First-principles data

- pristine surface of amorphous InGaZnO$_4$, O atom (bonded to C; one of 5 alike) of intact adsorbed Mo(CO)6, 0.86 nm⁻² coverage: HSE06 ΔSCF on r2SCAN+rVV10 geometries (remark: not checked against measurements; one small patch, and a learned potential made the glass) core-level O 1s binding-energy shift (relative to O bonded to C in gaseous hexacarbonylmolybdenum) -0.06 eV